According to GAM, tetragonal Sc2Ni4GaGe3 (P-4m2) has a density of states within about 0.4 eV of the Fermi energy of 0.633 states/eV per atom.